## surface-bound SiI on (210)-oriented HfSi (silicon termination, axial lengths b < c < a)
rev-vdW-DF2 results
remark: this method missed its lab check; some starts fell apart, so it may be short-lived
formation energy E_f with respect to gaseous SiH4, HI and H2: -1.56 eV

## amorphous Ga2O3, Ga atom (bonded to 4 O at 1.82 to 1.88 Å) (the higher in coupling of 2 such), defect-free, quenched sample 6
r2SCAN with semicore states results
remark: such values missed their lab check; a learned potential made the glass
⁷¹Ga quadrupolar coupling constant C_Q: 14.8 MHz

## 2×1 dimer-reconstructed diamond(100) surface, one F per dimer atom, etch step (*C)2(*CF)CF + H(g) → (*C)(*CF)CHF + *C• (H• breaking the C-C back bond), cell area 1.01 nm²
r2SCAN+rVV10 results
remark: not checked against measurements
E_ads before reaction (negative = bound): -0.04 eV
reaction energy from the separated reactants to the product: 1.19 eV

## amorphous 2:1:3 indium-gallium-zinc oxide, Zn atom (bonded to 4 O; 3.61 Å from the defect) at interstitial H (charge -1; as H on metal; nearest metals Ga at 1.6 Å, Zn at 1.9 Å, Zn at 3.1 Å, In at 3.2 Å and In at 3.3 Å)
r²SCAN results
remark: not checked against measurements; a learned potential made the glass; usually not the lowest form at this charge; includes a lasting rearrangement of the glass; without the cell's charged background, about 0.2 eV higher per unit of positive charge; with the core hole its sign may differ
Zn 1s XPS binding energy shift (initial-state approximation) referenced to the mean of all Zn sites in the defect-free film: -0.15 eV
initial-state Zn 1s core-level binding energy shift relative to the same atom in the defect-free structure: 0.02 eV

## CoSi2 (Fm-3m), dissolved K, rich limits set by the pure elements or spontaneous vacancies, ignoring other compounds
RPBE on r2SCAN geometries results
remark: the same calculation in r2SCAN missed its lab check; this route is in doubt
equilibrium activation energy Q for diffusion via Si vacancies in the Co-rich limit, measured from its lowest-energy site: 0.85 eV
activation energy for Si-vacancy-mediated diffusion at equilibrium under Si-rich conditions, referenced to the most stable site: 2.01 eV

## ordered AlSb0.125As0.875 (#216), substitutional Sn impurity at the Sb site, chemically ordered alloy
HSE results
remark: a lower state may be missing; not checked against measurements
(-/0) CTL above the VBM: 0.73 eV
(-/0) CTL below the CBM: 0.93 eV

## Ge dangling bond backed by Si_2Ge, with added F, in the interface region of SiO2 on a strain-relaxed Si0.75Ge0.25(001) substrate, d_int = 1.4 Å (in Si0.75Ge0.25, from interface #1)
HSE results
remark: one site in one model; the site was built around H, so may be tight; a lower structure may be missing; not checked against measurements
binding energy Eb referenced to an isolated F atom, positive for a bound state, with the defect charge unchanged at 0: 4.46 eV
binding energy of F in the p-type limit (EF at the Si0.75Ge0.25 VBM, free-atom reference, positive if bound): 4.30 eV
fluorine binding energy referenced to the isolated atom (Fermi energy at the center of the Si0.75Ge0.25 bandgap, positive if favorable): 4.46 eV
fluorine binding energy referenced to the isolated atom in the n-type limit (Fermi energy at the CBM of Si0.75Ge0.25, positive if favorable): 4.25 eV

## octafluorocyclobutane adsorbed on bare monoclinic HfO2(001), coverage 0.95 per nm², intact
r2SCAN+rVV10 results
remark: the surface is metastable, as it has a lower form; a bond of the surface opens
adsorbate charge state from Bader charge analysis (net charge, electron gain negative): -0.02 e
VL shift upon adsorption: -0.68 eV

## θ-Al2O3 (C2/m), Ca migration by the interstitial mechanism, path: the lowest for long-range travel along one line, charge +2
HSE results
remark: not checked against measurements
lowest principal component of the activation elastic dipole tensor, transition state minus the orientation average of the ground state (positive if the crystal expands): -12.6 eV
intermediate principal value of the saddle-point elastic dipole tensor relative to the orientation-averaged ground state (positive = expansive): 0.7 eV
highest principal value of the activation elastic dipole tensor (saddle point minus orientation-averaged ground state, positive for expansion): 19.4 eV

## Ge(100)-(2×1) passivated with one H per dimer atom, in which 6.3 H/nm² have been swapped for F, cell area 1.28 nm²
r2SCAN+rVV10 results
broken back-bond count per simulation cell: 0

## 4H-silicon carbide (#186), complex formed by an interstitial O atom and a substitutional Ti impurity at the Si site, 4H polytype, charge +1, spin 1/2, on the quasi-cubic site of Si, about Cs symmetry, nucleus: Ti with 1 O at 1.93 Å and 5 C at 1.97 to 2.83 Å, part of the defect, 2.35 Å from the atom with the most spin
r2SCAN on HSE06 geometries results
net spin within the atom's Voronoi cell: 0.130 electrons

## first transition state in the aqueous cleavage of the Si-O bond of Si(OH)3-OTi(OH)3 (a cluster model of a silicate of Ti) by HF2⁻, 3 further explicit waters, etchant at 1 mol/L, associative path; at this point: Si-F forms
ωB97M-V/SMD//B3LYP-D4 results
Wiberg bond order between the central Si and the leaving O: 0.70
IAO atomic charge at the Si centre: 1.90 e
IAO charge on the leaving O: -0.85 e
Si-F WBO (bond being formed): 0.23

## TiSi2 (titanium disilicide) (#70), unsupported 3.1-nm-thick nanosheet with (111) faces, made, [10-1] transport at 300 K, thickness of 50 atomic layers, both outermost layers Si, each 0.28 Å from the subsurface Si layer as cut, lattice parameters ordered a < b < c
PBEsol on rescaled r2SCAN geometries results
remark: not checked against measurements; partly reconstructed from the ideal cut
Sharvin conductance per unit width with EF shifted by -0.2 eV: 19.5 G₀/nm
Sharvin conductance per unit width with EF shifted by -0.1 eV: 19.0 G₀/nm
Sharvin conductance per unit width with EF shifted by +0.1 eV: 15.5 G₀/nm
Sharvin conductance per unit width with EF shifted by +0.2 eV: 14.0 G₀/nm

## subsurface interstitial B under the Si-terminated MnP-type RhSi(011) surface, axes b < a < c, 1.3 B atoms/nm², most stable site up to 2.15 Å deep
rev-vdW-DF2 results
remark: metastable, as a structure with a displaced host atom lies lower
perpendicular height of boron measured from the outermost atoms of the clean surface: -2.23 Å
B–Si nearest-neighbour distance: 2.12 Å
B–Rh nearest-neighbour distance: 2.13 Å
Bader effective charge of B: -0.29 e

## reaction 5/2 W(s) + CH3CH2I(g) → 1/2 WI2(s) + 2 WC(s) + 5/2 H2(g)
optB88-vdW//rev-vdW-DF2 results
remark: not checked against measurements
electronic energy of reaction: -0.78 eV
ΔrG at 200 °C, pi = 1 bar for every gas: -1.81 eV
ΔrG at 300 °C, pi = 1 bar for every gas: -1.93 eV
ΔrG at 400 °C, pi = 1 bar for every gas: -2.04 eV

## amorphous 2:3:1 indium-gallium-zinc oxide, O atom (bonded to 1 In, 1 Ga and 1 Zn; 2.92 Å from the defect) at an O vacancy holding one H (charge -1; as H on metal; the missing O was bonded to 2 In, 1 Ga and 1 Zn; nearest metals In at 2.1 Å, Zn at 2.1 Å, Ga at 2.3 Å, In at 2.9 Å and Ga at 3.4 Å)
HSE06 on r2SCAN geometries results
remark: such values missed their lab check; a learned potential made the glass; it may ionize in a larger cell; metals trap two of the electrons, and in HSE06 such forms are almost never as stable as charge +1
¹⁷O QCC (C_Q): 4.97 MHz

## orthorhombic (Pca2_1) Hf0.5Zr0.5O2(001) ferroelectric capacitor with W(110) electrodes at zero bias, single-domain ordered alloy 8 cation planes thick, atomically sharp interfaces, body-centered cubic tungsten strained to the film, top contact with lanthanum replacing every outermost cation and 1/2 oxygen removed per replaced cation, polarization measured from cubic fluorite and directed toward that contact
PBEsol on r2SCAN+rVV10 geometries results
remark: not checked against measurements
top-interface CBO shift from the stoichiometric-interface value: -0.40 eV

## cubic BN (F-43m) with Mg at 3.12% of the B positions and a dopant density of 2.7 × 10²¹ /cm³, periodic dopants in the neutral charge state, lattice vectors of the r2SCAN-relaxed undoped host, spin-orbit effects omitted
TASK on r2SCAN geometries results
remark: not checked against measurements; its carriers are neither clearly free nor bound; the valence band edge is ill-defined
doping-induced valence-band-edge shift ΔEv for the lowest split component (minority spin): -0.685 eV
minority-spin spectral weight of the lowest level of the split valence band edge: 24 %
energy of the second-lowest minority-spin VBM-derived level relative to the undoped VBM: 0.328 eV
spectral weight of the second-lowest minority-spin level derived from the valence-band edge: 73 %

## interstitial H near the interface of Al2O3 on Ge(001), 1.8 Å into the amorphous Al2O3 from interface 1, the upper (001) face of Ge against Al2O3, bonded to 1 O at charge +1, bonded to 1 O at charge -1
HISS results
remark: one site in one model; the H stays a proton, with its electrons on the stack's own atoms; the same calculation in HSE06 missed its lab check
E(+1/-1) − EV, with EV of Ge: 0.81 eV

## added Ru atom in a-GeSe, defect charge +2, energetically preferred site of each cell, arithmetic mean over cells
r²SCAN results
remark: this method missed its lab check; a learned potential made the glass
shortest Ru–X distance (X = any atom): 2.35 Å

## InSb (space group F-43m) doped with 9.0×10²⁰ cm⁻³ Te occupying 6.25% of the Sb sublattice, periodic impurity array (q = 0), undoped r2SCAN+rVV10 latt. params., w/o SOC
LAK on r2SCAN geometries results
remark: not checked against measurements
doping-induced valence band edge shift (aligned at the host cores): -0.112 eV
valence-band-edge spectral weight after doping: 97 %
Te share of the VB edge: 2.9 %
ΔE_CBM (doped minus undoped, host cores aligned): -0.125 eV
unfolded spectral weight of the conduction band minimum: 99 %
fraction of the conduction band edge state on tellurium: 2.5 %

## (V_N + H) near the interface of polar-oriented GaN with overlying SiO2, N-face GaN(000-1)/SiO2, interface no. 2, 5.9 Å on the GaN side
TASK results
remark: one site in one model; shallow levels aren't counted; the passivant doesn't stay bonded at the defect
equilibrium charge state with EF = E_VBM of GaN: 2 e
stable charge state at the CBM of GaN: 0.00 e

## fcc Cu Σ13 (431)[-111] symmetric tilt grain boundary containing Ta, solute coverage of one atom per 0.98 nm²
GGA-PBEsol results
remark: only its sign in r2SCAN was checked against measurements
effect of solute on work of separation, per solute atom, Rice-Wang (positive = cohesion-enhancing, negative = embrittling), without solute rearrangement to other surface sites: 1.17 eV

## rearranged form of amorphous Si3N4 with F and NH, after replacing 1.7 N per nm² by 3 F each, reaction N(surface) + 3 HF(g) → 3 F(surface) + NH3(g), 1.16 nm² cell
rev-vdW-DF2//r2SCAN+rVV10 results
remark: not checked against measurements; a rebuilt layer, which a real surface needn't reach; its edge-sharing tetrahedra may be unusually reactive; one patch of a glass that a learned potential made
cumulative average reaction energy up to this coverage, starting from zero: -4.40 eV
mean energy change of the reaction on going from 0.9 nm⁻² to this coverage: -4.50 eV

## TiN (titanium nitride) (#225), under (111)[11-2] shear, all other stress components relaxed
GGA-PBEsol results
remark: the same calculation in r2SCAN missed its lab check; in r2SCAN an instability sets in before the peak
theoretical shear strength at the first true-stress peak: 53.4 GPa

## zinc-blende GaAs (F-43m), interstitial Au, net spin 1 μB at charge 0 and 0 μB at charge -1, in a metastable form at charge -1
HSE results
remark: one charge is never the lowest (negative U)
(-/0) CTL above the VBM: 1.05 eV
(-/0) CTL below the CBM: 0.30 eV

## As vacancy in the interfacial region of pseudomorphic In0.5Ga0.5As on InP(001), In0.5Ga0.5As side of interface 1, d = 0.8 Å, NN = 1 Ga + 3 In
HSE results
remark: one site in one model
net spin magnetic moment in charge state +1: 0.00 μB
minimum In–In distance across the vacancy (q = +1): 3.45 Å

## (100) surface of molybdenum, initially bare, with 1.3 nitrogen atoms added per square nanometer, recoil ejection of Mo from the surface, surface-normal outward recoil, Er = 6.792 eV, Mo with 9 Mo-Mo / 1 Mo-N bonds to the surface, 0.60 Å below the topmost atom, lateral cell 0.79 nm², 0 K, one trajectory
r2SCAN molecular dynamics results
peak restoring force on Mo: 2.54 eV/Å
outward normal displacement of Mo at peak force: 0.46 Å
emission angle with respect to the normal at the moment the molybdenum escapes the surface: 28 °
in-plane Ek of the Mo recoil as it escapes the surface: 0.09 eV
kinetic energy of the substrate when Mo clears the surface: 0.23 eV
largest substrate-atom displacement u_max at the instant the emitted Mo gets clear: 0.21 Å

## RuAl(110)/Pca2_1-Hf0.5Zr0.5O2(001)/RuAl(110) heterostructure under short-circuit boundary conditions, 8 cation planes thick, ordered alloy, CsCl-type RuAl strained to fit the film, abrupt single-domain model, polarization counted from cubic fluorite, with 1/2 O added for each outermost cation at its top interface, polarized away from the top interface, planes counted from the interface that the polarization points away from
r2SCAN+rVV10 results
remark: not checked against measurements
LDOS at EF (cation plane 1): 0.029 per eV per cation
LDOS at EF (cation plane 2): 0.0012 per eV per cation
LDOS at EF (cation plane 3): 9.8e-05 per eV per cation
LDOS at EF (cation plane 4): 8.4e-06 per eV per cation
LDOS at EF (cation plane 5): 3.8e-05 per eV per cation
LDOS at EF (cation plane 6): 0.00045 per eV per cation

## bixbyite indium oxide (#206), complex formed by a substitutional Ga impurity at the In site and a substitutional C impurity at the O site, charge +3, spin 1/2, on the In site with 6 O at a mean 2.19 Å, about C1 symmetry, nucleus: In with 5 O at 2.08 to 2.29 Å, 6.24 Å from the atom with the most spin
HSE results
remark: probably depends on the cell's size; the isotropic part lacks core polarization
A_iso(¹¹⁵In): 251 MHz
¹¹⁵In dipolar hyperfine coupling T (A∥ = A_iso + 2T): 1.72 MHz

## rutile GeO2 (P42/mnm) doped with Cl on 3.12% of the O sites (2.2×10²¹ cm⁻³), periodic dopants in the neutral charge state, lattice vectors of the r2SCAN-relaxed undoped host, spin-orbit effects omitted
TASK on r2SCAN geometries results
remark: not checked against measurements
EF − EC (rigid-band approximation, undoped host at the same electron concentration): 1.492 eV
D(EF) for rigid bands of the pure host at matched electron density: 3e+21 per eV per cm³

## reaction Mo(PF3)6(g) + 2 SiH3CH3(g) → MoSi2(s) + 6 PF3(g) + 2 H2(g) + 2 CH4(g)
r2SCAN+rVV10//rev-vdW-DF2 results
remark: this method missed its lab check, putting depositions too far uphill
ΔrG at 200 °C, pi = 1 bar for every gas: -3.24 eV
ΔrG at 300 °C, pi = 1 bar for every gas: -4.25 eV
ΔrG at 400 °C, pi = 1 bar for every gas: -5.24 eV